DFT results

MgCa₃F₈ [Pm-3m, No. 221] was studied in PBEsol (remark: doubtful: it includes the strain energy of another functional's geometry), where its energy of mixing from CaF2 and MgF2 in the Fm-3m structure equals 27.51 meV/atom.
Within PBEsol, Mg₃CaF₈ [Pm-3m, No. 221] (remark: doubtful: it includes the strain energy of another functional's geometry) is found to have an energy of mixing from CaF2 and MgF2 in the Fm-3m structure of 33.90 meV/atom.